When ZnAlGaSe2Te2 (No. 5) is calculated with TASK, the CBM effective mass is 0.40 m₀.